InSb5Al2N8 [I-4m2, tetragonal], same cell size and shape as InGa5Al2N8
functional: DFT-PBE
density of states within about 0.4 eV of the Fermi level: 0.273 states/eV per atom